Task: estimate the BLYP result for the (11-20) surface of CuNiSeTe in R3m (5.5 Å film) (remark: doubtful: it includes the strain energy of another functional's geometry).
Answer: surface energy 0.36 J/m²